DFT results

* substitutional phosphorus impurity on a host site 0.7 Å below the stepped (211) face of rhodium: rev-vdW-DF2 height h of P above the top atoms of the bare surface -0.92 angstrom, P displacement from the ideal lattice site 0.21 angstrom, shortest P–Rh distance 2.44 angstrom, net charge on phosphorus (Bader partitioning) 0.01 e, maximal displacement magnitude among host atoms 0.25 angstrom
* single P_Si defect 2.7 Å beneath the Si-terminated IrSi(011) surface, indexed with b < a < c: rev-vdW-DF2 height h of P above the top atoms of the bare surface -2.67 angstrom, P displacement from the ideal lattice site 0.17 angstrom, shortest P–Ir distance 2.32 angstrom, shortest P–Si distance 2.77 angstrom, net charge on phosphorus (Bader partitioning) 0.25 e, maximal displacement magnitude among host atoms 0.24 angstrom
* P substituting for one Ta atom at a depth of 4.0 Å in Al-terminated Al3Ta(110), optimized geometry has P off its nominal site: rev-vdW-DF2 height h of P above the top atoms of the bare surface -2.51 angstrom, P displacement from the ideal lattice site 1.46 angstrom, shortest P–Al distance 2.45 angstrom, shortest P–Ta distance 2.89 angstrom, net charge on phosphorus (Bader partitioning) -1.74 e, maximal displacement magnitude among host atoms 0.99 angstrom
* atomic P on the Si-terminated C54-TiSi2(111) surface, axes a < b < c, 1.5 P atoms/nm², most stable site: rev-vdW-DF2 (remark: the clean surface is partly reconstructed) height h of P above the top atoms of the bare surface 0.77 angstrom, shortest P–Si distance 2.26 angstrom, shortest P–Ti distance 2.62 angstrom, net charge on phosphorus (Bader partitioning) -1.14 e
* substitutional P at the Al site 2.1 Å below the Al/Ni-terminated NiAl(110) surface: rev-vdW-DF2 height h of P above the top atoms of the bare surface -2.14 angstrom, P displacement from the ideal lattice site 0.01 angstrom, shortest P–Ni distance 2.27 angstrom, net charge on phosphorus (Bader partitioning) -0.37 e, maximal displacement magnitude among host atoms 0.15 angstrom
* one phosphorus atom incorporated on the tungsten sublattice of tetragonal WSi2 at 1.2 Å below the silicon-terminated (112) face, optimized geometry has P off its nominal site: rev-vdW-DF2 height h of P above the top atoms of the bare surface 0.86 angstrom, P displacement from the ideal lattice site 2.26 angstrom, shortest P–Si distance 2.25 angstrom, net charge on phosphorus (Bader partitioning) -1.03 e, maximal displacement magnitude among host atoms 0.91 angstrom